Calculated properties

When CsKNaYCl6 (F-43m) is calculated with DFT (LDA), the softest optical mode frequency at q = 0 (negative if unstable) is -58.38 cm-1. When monoclinic NbVB6 (Cm, monoclinic) is calculated with MACE-MPA-0 (machine-learned potential), the softest optical mode frequency at q = 0 (negative if unstable) is 228.3 cm-1. When PtCo2Cu2Al5 (C2/m) is calculated with MACE-MPA-0 (machine-learned potential), the softest optical mode frequency at q = 0 (negative if unstable) is 80.27 cm-1. We ran PET-OMat-S (machine-learned potential) on Pd2Ni2Al (I4/mmm) and found that its softest optical mode frequency at q = 0 (negative if unstable) is 109.5 cm-1.